First-principles data

Task: estimate the r2SCAN with half a core hole result for an O atom (neighbours Ga at 1.80 Å (which has 4 O), Zn at 1.91 Å (4 O), Zn at 1.91 Å (4 O); 3.32 Å from the defect) at an O vacancy (charge +2; the missing O was bonded to 1 Ga and 2 Zn; nearest metals Zn at 2.5 Å, Zn at 2.5 Å, Ga at 2.8 Å, Ga at 3.1 Å and Ga at 3.4 Å) in Ga-Zn-O in the amorphous phase (Ga:Zn at. ratio 1:1) (remark: such values missed their lab check; a learned potential made the glass; includes a lasting rearrangement of the glass).
Answer: shift in the O K-edge absorption threshold with respect to the same atom without the defect -0.53 eV and shift in the center of gravity of the O K-edge absorption relative to the same atom without the defect 0.05 eV